Calculated properties

r²SCAN with spin–orbit coupling + Boltzmann transport with a constant mean free path run on CaCu₉Cd₂ (space group No. 127), after r2SCAN structural relaxation (remark: not checked against measurements) finished: orbital contribution to the transverse MR ratio (3-axis avg., B·λ = 100 T·nm) = 9.7 %, orbital contribution to the transverse MR ratio (3-axis avg., B·λ = 1000 T·nm) = 150 %, three-axis-averaged longitudinal orbital magnetoresistance at Bλ = 100 T·nm = 4.6 %, three-axis-averaged longitudinal orbital magnetoresistance at Bλ = 1000 T·nm = 43 %